[MACE-MPA-0 (machine-learned potential)] GeZr2O6 (Immm, #71): lowest optical phonon at the zone centre (negative if imaginary) = -203.0 cm⁻¹
[MACE-MPA-0 (machine-learned potential)] FeCoB2 (P21/m, #11): lowest optical phonon at the zone centre (negative if imaginary) = 173.4 cm⁻¹
[PBEsol+D3(BJ)] RbO4Cl (F-43m, #216): lowest optical phonon at the zone centre (negative if imaginary) = 11.01 cm⁻¹
[GFN1-xTB (tight binding)] epsilon-CoSi: lowest optical phonon at the zone centre (negative if imaginary) = 165.5 cm⁻¹
[PBE] ordered Sn0.25Si0.25Ge0.5 (P3m1, #156): lowest optical phonon at the zone centre (negative if imaginary) = 50.79 cm⁻¹
[PBE] ordered Sn0.375Ge0.625 (P3m1, #156), at a pressure of 0.5 GPa: lowest optical phonon at the zone centre (negative if imaginary) = 30.00 cm⁻¹
[SCAN] MoSe2, sheet, +1% uniaxial strain along a shortest lattice vector: lowest optical phonon at the zone centre (negative if imaginary) = 171.4 cm⁻¹
[PET-MAD-S 1.6 (machine-learned potential)] ordered MgS0.2Te0.8 (I4/mmm, #139): lowest optical phonon at the zone centre (negative if imaginary) = -125.6 cm⁻¹
[r2SCAN+rVV10] RuSi2 (Fm-3m, #225): lowest optical phonon at the zone centre (negative if imaginary) = 268.0 cm⁻¹
[PBEsol] Al3As2P (P3m1): lowest optical phonon at the zone centre (negative if imaginary) = 65.32 cm⁻¹, mean electronic relative permittivity = 9.108, long-wavelength refractive index (mean over directions) = 3.018, birefringence (extraordinary less ordinary index) = -0.002
[PBE] ordered Ga0.5Al0.5N (P3m1, #156): lowest optical phonon at the zone centre (negative if imaginary) = 198.0 cm⁻¹
[PET-MAD-S 1.6 (machine-learned potential)] rocksalt VC (Fm-3m, #225), -1.6% isotropic strain within the (001) plane: lowest optical phonon at the zone centre (negative if imaginary) = 517.2 cm⁻¹
[r2SCAN] Y2ScAlO6 (P-6m2, #187), biaxially strained by +1% in the (0001) plane, cell otherwise fixed: lowest optical phonon at the zone centre (negative if imaginary) = 104.6 cm⁻¹
[PBE] SnSiC2 (P63mc), -2.4% biaxial strain in the (0001) plane, other dimensions held: lowest optical phonon at the zone centre (negative if imaginary) = 81.37 cm⁻¹
[PBE+D3(BJ)] SnBi2Sb2Te7 (P-3m1, #164), at a pressure of 1 GPa: lowest optical phonon at the zone centre (negative if imaginary) = 23.38 cm⁻¹
[PBEsol] SnSrTa2O6 (P4/mmm, #123): lowest optical phonon at the zone centre (negative if imaginary) = -41.82 cm⁻¹
[WC] PtOS (P4/nmm, #129): lowest optical phonon at the zone centre (negative if imaginary) = -345.2 cm⁻¹
[revPBE] hcp Ni (P63/mmc, #194): lowest optical phonon at the zone centre (negative if imaginary) = 110.0 cm⁻¹
[GFN1-xTB (tight binding)] ordered Ge0.25Si0.75 (P3m1, #156): lowest optical phonon at the zone centre (negative if imaginary) = 76.39 cm⁻¹
[r2SCAN] InTe, sheet: lowest optical phonon at the zone centre (negative if imaginary) = 29.59 cm⁻¹
[PBE] Ag2PdO2 (Immm, #71), at a pressure of 8 GPa: lowest optical phonon at the zone centre (negative if imaginary) = 32.25 cm⁻¹
[PET-OMAD-S (machine-learned potential)] ZrGa3 (Pm-3m, #221): lowest optical phonon at the zone centre (negative if imaginary) = 107.2 cm⁻¹
[PET-OMAD-S (machine-learned potential)] cubic BaZrO3, cell parameters taken from SrZrO3: lowest optical phonon at the zone centre (negative if imaginary) = 108.2 cm⁻¹
[PBEsol] Zr2Mo2C3Si (P63mc, #186): lowest optical phonon at the zone centre (negative if imaginary) = 62.84 cm⁻¹